Simulation summary

Formula & System & Method & Remark & Result \\
\hline
amorphous In-Zn-O with In:Zn = 1:1 & 90 O atoms, undefected host, quenched structure no. 7 & r2SCAN & not checked against measurements; a learned potential made the glass & mean initial-state O 1s binding-energy shift (of the 7 bonded to 2 In and 1 Zn, relative to the mean of all) -0.21 eV; mean initial-state O 1s binding-energy shift (of the 26 bonded to 2 In and 2 Zn, relative to the mean of all) 0.04 eV; mean initial-state O 1s binding-energy shift (of the 4 bonded to 3 In, relative to the mean of all) -0.14 eV; mean initial-state O 1s binding-energy shift (of the 25 bonded to 3 In and 1 Zn, relative to the mean of all) 0.08 eV; mean initial-state O 1s binding-energy shift (of the 5 bonded to 4 In, relative to the mean of all) 0.12 eV; mean initial-state O 1s binding-energy shift (of the 10 bonded to 1 In and 2 Zn, relative to the mean of all) -0.28 eV \\
parallel bilayer of CdI2-type ZnI2 with its upper layer shifted 5/6 of the cell's long diagonal from AbC CaB stacking & stacking written bottom to top (capitals = anions), AbC AbC at 1/3 & r2SCAN+rVV10 & not checked against measurements & energy relative to AbC AbC stacking 41.33 meV per unit cell; interlayer spacing between the facing atomic planes 3.939 Å \\
amorphous In-Ga-O with In:Ga = 3:1 & O atom (bonded to 4 In; 3.43 Å from the defect) at two interstitial H from a split H2 (charge 0; as one H on metal and a hydroxyl; the metals nearest to either H are In at 1.9 Å, In at 2.4 Å, Ga at 2.4 Å, In at 2.5 Å and In at 2.9 Å) & HSE06 on r2SCAN geometries & such values missed their lab check; a learned potential made the glass & quadrupole coupling C_Q of ¹⁷O -3.22 MHz \\
Ge vacancy near the SiO$_2$/Si$_{0.5}$Ge$_{0.5}$(001) interface (Si$_{0.5}$Ge$_{0.5}$ strained to Si) & Si$_{0.5}$Ge$_{0.5}$ side of interface 2, d = 4.9 Å, NN = 2 Ge + 2 Si & r2SCAN & one site in one model; one charge is only metastable; not converged with the cell's size; the same calculation in HSE06 missed its lab check & transition level above valence band of Si0.5Ge0.5 (+1/0) -0.34 eV; transition level above valence band of Si0.5Ge0.5 (0/-1) -0.04 eV \\